Compound & System & Functional & Remark & Result \\
\hline
Y/Nb co-substituted HfO$_2$ (monoclinic, P21/c) with cation fractions of 6.25% and 6.25%, respectively & stress-free, Hf$_{28}$Y$_2$Nb$_2$O$_{64}$ SQS supercell, one configuration & HSE06 & - & mean static k value at fixed strain 18.1; lowest eigenvalue of the clamped static dielectric tensor 14.9; intermediate principal static dielectric constant (strain-clamped) 18.7; largest principal static dielectric constant at fixed strain 20.5 \\
tetragonal (P42/nmc) phase of HfO$_2$ doped with Ca on 3.12% of cation sites, with 1.56% of the O sites vacant for charge compensation & in-plane lattice fixed to the polar phase's (001) plane at -1% biaxial strain, most stable orientation of this phase, one Hf$_{31}$CaO$_{63}$ special quasirandom structure & PBEsol & the same calculation in r2SCAN+rVV10 missed its lab check; linear only in small fields; functionals disagree widely & mean static k value at fixed strain 71.9; static ε$_{zz}$ at fixed strain, z along the film normal and the fourfold axis normal to z 107.1; lowest eigenvalue of the clamped static dielectric tensor 19.7; intermediate principal static dielectric constant (strain-clamped) 88.6; largest principal static dielectric constant at fixed strain 107.4 \\
monoclinic ZrO$_2$, space group P21/c, doped with barium (6.25% of cation sites) and containing 3.12% compensating oxygen vacancies & stress-free, Zr$_{30}$Ba$_2$O$_{62}$ SQS supercell, one configuration & PBEsol & - & mean static k value at fixed strain 21.3; lowest eigenvalue of the clamped static dielectric tensor 17.6; intermediate principal static dielectric constant (strain-clamped) 23.0; largest principal static dielectric constant at fixed strain 23.3 \\
In,Nb-codoped polar orthorhombic HfO$_2$ (Pca2₁) with 12.5% In and 12.5% Nb on the cation sites & stress-free, Hf$_{24}$In$_4$Nb$_4$O$_{64}$ SQS supercell, one configuration & r2SCAN & - & mean static k value at fixed strain 23.9; static dielectric constant along the long a axis at fixed strain 20.7; ε$_{22}$^S (static) 26.0; static dielectric constant along the polar c axis at fixed strain 25.0 \\
tetragonal (P42/nmc) phase of HfO$_2$ doped with Gd on 6.25% of cation sites, with 1.56% of the O sites vacant for charge compensation & in-plane lattice fixed to the polar phase's (001) plane at +2% biaxial strain, most stable orientation of this phase, one Hf$_{30}$Gd$_2$O$_{63}$ special quasirandom structure & r2SCAN & the same calculation in r2SCAN+rVV10 missed its lab check; the tetragonal cell is distorted, and is tetragonal only on average & mean static k value at fixed strain 26.4; static ε$_{zz}$ at fixed strain, z along the film normal and the fourfold axis normal to z 27.5; lowest eigenvalue of the clamped static dielectric tensor 17.2; intermediate principal static dielectric constant (strain-clamped) 27.0; largest principal static dielectric constant at fixed strain 35.1 \\
Sb-doped polar orthorhombic Hf$_{0.5}$Zr$_{0.5}$O$_2$ (Pca2₁) with Sb on 18.8% of cation sites and charge-compensating vacancies on 4.69% of O sites & stress-free, Hf$_{13}$Zr$_{13}$Sb$_6$O$_{61}$ SQS supercell, one configuration & r2SCAN & - & mean static k value at fixed strain 26.0; static dielectric constant along the long a axis at fixed strain 23.3; ε$_{22}$^S (static) 27.3; static dielectric constant along the polar c axis at fixed strain 27.6 \\
tetragonal (P42/nmc) ZrO2 with Pb on 3.12% of the cation sites and compensating vacancies on 1.56% of the O sites & stress-free, one quasi-random Zr31PbO63 cell & r²SCAN+rVV10 & this method missed its lab check; functionals disagree widely & mean static k value at fixed strain 52.6; lowest eigenvalue of the clamped static dielectric tensor 19.7; intermediate principal static dielectric constant (strain-clamped) 69.0; largest principal static dielectric constant at fixed strain 69.1 \\
monoclinic (P21/c) ZrO2 with Ge on 6.25% of the cation sites & clamped to the polar phase's (001) plane at 0% biaxial strain, in its own lowest orientation, one quasi-random Zr30Ge2O64 cell & LDA & not checked against measurements & mean static k value at fixed strain 19.8; static κ normal to the film at fixed strain, long axis out-of-plane, 2-fold axis in-plane 16.4; tr(ε$_∞$)/3 5.30; lowest eigenvalue of the clamped static dielectric tensor 16.3; intermediate principal static dielectric constant (strain-clamped) 21.1; largest principal static dielectric constant at fixed strain 22.0 \\
m-phase HfO$_2$ with P21/c symmetry & on a (111) polar-phase template at -3% epitaxial strain, each phase in its own minimum-energy orientation & PBEsol & not checked against measurements; the monoclinic phase is strongly distorted & mean static k value at fixed strain 19.7; clamped out-of-plane static permittivity, long axis ≈55° and twofold axis ≈55° from the film normal, normal within its acute angle 19.2; tr(ε$_∞$)/3 4.94; lowest eigenvalue of the clamped static dielectric tensor 15.1; intermediate principal static dielectric constant (strain-clamped) 19.2; largest principal static dielectric constant at fixed strain 24.7 \\
rutile TiO2 with 3 Ce for Ti in 8 formula units & one quasi-random cell, stress-free, space group C2, the ideal rutile cell's axes a ≤ b, single domain at 0 K and fixed strain & PBEsol & the same calculation in r2SCAN+rVV10 missed its lab check; the cell is polar, so this may be a frozen ferroelectric's response; undoped rutile TiO2 comes out much too soft & average static dielectric constant 49.1; ε$_s$ along a 44.2; static permittivity ε$_b$ 44.2; ε$_c$(0) 58.9 \\
Ca/W co-substituted Hf$_{0.5}$Zr$_{0.5}$O$_2$ (monoclinic, P21/c) with cation fractions of 6.25% and 6.25%, respectively & stress-free, Hf$_{14}$Zr$_{14}$Ca$_2$W$_2$O$_{64}$ SQS supercell, one configuration & LDA & - & mean static k value at fixed strain 19.5; lowest eigenvalue of the clamped static dielectric tensor 15.9; intermediate principal static dielectric constant (strain-clamped) 20.5; largest principal static dielectric constant at fixed strain 22.1 \\
Pca21-phase Hf$_{0.5}$Zr$_{0.5}$O$_2$ doped with 12.5% La and 6.25% Ce (cation-site basis) and containing 3.12% compensating O vacancies (O-site basis) & stress-free, Hf$_{13}$Zr$_{13}$La$_4$Ce$_2$O$_{62}$ SQS supercell, one configuration & r²SCAN+rVV10 & the polar phase is strongly distorted & mean static k value at fixed strain 26.5; static dielectric constant along the long a axis at fixed strain 23.5; ε$_{22}$^S (static) 26.9; static dielectric constant along the polar c axis at fixed strain 29.0 \\
tetragonal (P42/nmc) phase of Hf$_{0.5}$Zr$_{0.5}$O$_2$ doped with Gd on 12.5% of cation sites, with 3.12% of the O sites vacant for charge compensation & in-plane lattice fixed to the polar phase's (001) plane at +2% biaxial strain, most stable orientation of this phase, one Hf$_{14}$Zr$_{14}$Gd$_4$O$_{62}$ special quasirandom structure & r²SCAN+rVV10 & this method missed its lab check; the tetragonal cell is distorted, and is tetragonal only on average & mean static k value at fixed strain 29.7; static ε$_{zz}$ at fixed strain, z along the film normal and the fourfold axis normal to z 30.5; lowest eigenvalue of the clamped static dielectric tensor 24.4; intermediate principal static dielectric constant (strain-clamped) 29.5; largest principal static dielectric constant at fixed strain 35.3 \\
perovskite CaTiO$_3$ with 6 Ti replaced by Zr in a supercell of 8 formula units & single SQS realization, relaxed to zero stress then held at constant strain, P21 symmetry, a ≤ b ≤ c in the pseudocubic frame, monodomain state at 0 K & LDA & the same calculation in r2SCAN+rVV10 missed its lab check; the cell is polar, so this may be a frozen ferroelectric's response; r2SCAN+rVV10 overestimates undoped CaTiO3's permittivity & average static dielectric constant 39.9; ε$_s$ along a 36.3; static permittivity ε$_b$ 39.5; ε$_c$(0) 44.0 \\
polar Pca2₁ phase of Hf$_{0.5}$Zr$_{0.5}$O$_2$ with 6.25 cat.% Si & (111) film, equibiaxial strain -2%, one SQS realization, cell contents Hf$_{15}$Zr$_{15}$Si$_2$O$_{64}$ & r²SCAN+rVV10 & not checked against measurements; linear only in small fields & mean static k value at fixed strain 26.9; out-of-plane static dielectric constant at fixed strain 29.1; static dielectric constant along the long a axis at fixed strain 18.9; ε$_{22}$^S (static) 27.2; static dielectric constant along the polar c axis at fixed strain 34.4 \\
tetragonal P42/nmc HfO$_2$ with Ti substituting 12.5% of the cations & in-plane lattice fixed to the polar phase's (111) plane at 0% biaxial strain, most stable orientation of this phase, one Hf$_{28}$Ti$_4$O$_{64}$ special quasirandom structure & PBEsol & the same calculation in r2SCAN+rVV10 missed its lab check; the tetragonal cell is distorted, and is tetragonal only on average & mean static k value at fixed strain 32.5; out-of-plane static dielectric constant (constant strain, fourfold axis ~55° from the surface normal) 32.4; lowest eigenvalue of the clamped static dielectric tensor 20.0; intermediate principal static dielectric constant (strain-clamped) 37.8; largest principal static dielectric constant at fixed strain 39.8 \\